- SO2Cl2 in Fdd2, at 2 GPa: rev-vdW-DF2 (remark: doubtful: it relaxed to a cell whose proportions differ from the given one's by over 8%) hole conductivity effective mass (directional harmonic mean) 3.204 m₀
- CI3F in Pnma, #62, at 4.5 GPa: r2SCAN0 calculated Eg (direct) 3.476 eV
- In7Te10 in R32, #155, +0.75% biaxial strain in the (0001) plane: DFT (PBEsol) calculated Eg 0.8 eV
- stannite SnCdCu2Te4, -1.5% uniaxial strain along [100]: r2SCAN0 calculated Eg 1.4 eV
- Al3Ti2Hf2 in P6/mmm, #191, +1.5% uniaxial strain along [1-100]: WC electronic density of states near the Fermi level (within about 0.2 eV) 0.511 states/eV per atom
- GeSeS in P4/mbm: SevenNet-l3i5 (machine-learned potential) G_VRH 19.54 GPa, Hill-averaged Young's modulus 53.24 GPa, C11 90.39 GPa, C12 68.50 GPa, C13 44.69 GPa, C33 87.83 GPa
- Ir3Cr in Pm-3m, #221, -0.75% uniaxial strain along [111]: r2SCAN+SOC electronic density of states near the Fermi level (within about 0.2 eV) 0.683 states/eV per atom, maximum atom-resolved spin moment 2.447 μ_B, largest absolute orbital contribution to an atom's magnetic moment 0.078 μ_B
- Mg3S2Te in P-3m1, #164, -3% uniaxial strain along [11-20]: DFT (r2SCAN) volume per atom 20 Å³ per atom
- In2AsP in Imm2, #44: DFT (LDA) (remark: doubtful: it includes the strain energy of another functional's geometry) formation energy from the elements 0.0 eV atom⁻¹
- CsGaTe2 in Ama2: hybrid DFT (HSE06) (remark: doubtful: two programs disagree under PBEsol) unit cell dimension c 8.044 Å
- RuHgRb2F6 in Fm-3m, #225: SevenNet-l3i5 (machine-learned potential) volume per atom 22 Å³ per atom
- TiIr in P4/mmm, -2.4% uniaxial strain along [001], other dimensions held: DFT (PBEsol) electronic density of states near the Fermi level (within about 0.2 eV) 0.960 states/eV per atom, average electron speed at the Fermi level 4.336 10⁵ m/s, σ (uniaxial, tension positive) -9.128 GPa
- VBPO in P4/nmm, #129: DFT (r2SCAN) magnetization M 0.6 μB per atom
- Mg2Zn5O7 in Imm2, Imm2 order with 29% unlike pairs: DFT (PBEsol) hole conductivity effective mass (directional harmonic mean) 0.650 m₀
- C16H4F6P2S2 in P-1: HSE06+D3(BJ) volume per atom 12 Å³ per atom
- α-NbO2 in I41/a, +2.4% shear strain between [001] and [110]: hybrid DFT (HSE06) (remark: without LO-TO splitting) highest phonon wavenumber at q = 0 (without LO–TO splitting) 835 1/cm
- AlAu2Cu5 in I4/mmm, #139: DFT (r2SCAN) formation energy from the elements -0.1 eV atom⁻¹
- Al3InN3Sb in Cm, #8: DFT (PBEsol) volume per atom 16 Å³ per atom
- AlHfS2 in R-3m, #166: DFT (PBEsol) compression modulus 48 GPa
- AuLiSr2P2 in Pmm2, #25: PET-MAD-S 1.6 (machine-learned potential) wavenumber of the lowest-lying optical phonon at the Brillouin zone centre (negative if imaginary) 41.43 1/cm
- Sn6AuPd in R-3, #148: DFT (r2SCAN) calculated Eg 0.0 eV
- trinickel boride in I-42m, #121: SOGGA (remark: doubtful: it includes the strain energy of another functional's geometry) formation energy from the elements -0.3 eV atom⁻¹ [lab value: Ni3B (orthorhombic, Pnma): formation enthalpy = -88.9 kJ/mol (298 K)]
- CuHg2GaSe4 in Ama2: PBEsol+U calculated Eg 0.0 eV
- zeta′-SnAu5, -1.5% biaxial strain in the (0001) plane: mBEEF (remark: doubtful: the k-mesh, or the interpolation on it, may be too coarse) electronic density of states near the Fermi level (within about 0.2 eV) 0.255 states/eV per atom